DFT results

GGA-PBEsol predicts that the point defect Y_{i} (q = 0) in yttrium hexaboride [Pm-3m] (supercell size: 28 atoms) has a N(E) within ~0.4 eV of E_F of 0.171 states/eV per atom.
GGA-PBEsol predicts that Zn5S3Se2 [R3m] has a formation energy per atom of -0.7 eV per atom.
GGA-PBE predicts that As substituting for Ge (next to 3 Ge and 1 Si) in SiGe [P3m1] (1 in 27) has an a of 3.981 Å, a c lattice constant of 9.710 Å, a mean dopant–neighbour distance over the 4 closest atoms of 2.494 Å and a relative change in volume per atom of 0.528 %.
PET-OMAD-S (machine-learned potential) gives SnHfGe2 [R3m] a formation energy per atom of 0.3 eV per atom.
PW91 predicts that CsKZnS2O6 [R3m] has a formation energy per atom of -1.6 eV per atom.
GGA-PBE predicts that a (0001) slab of ReFe3 intermetallic [P6_3/mmc] (6.0 Å thick film) (remark: doubtful) has a vacuum work function of 5.0 eV.
r²SCAN predicts that a sheet of In3AlGa2Se6 (indium aluminum gallium selenide) (remark: doubtful) has an ionization potential of 6.4 eV.
GGA-PBE predicts that the point defect Cd_{Cu} in Mg2AgCuSb2 (magnesium silver copper antimonide) [R3m] (1/4 substitution) has an a of 4.599 Å, a c lattice constant of 22.48 Å, a mean dopant–neighbour distance over the 8 closest atoms of 2.940 Å and a relative change in volume per atom of 3.998 %.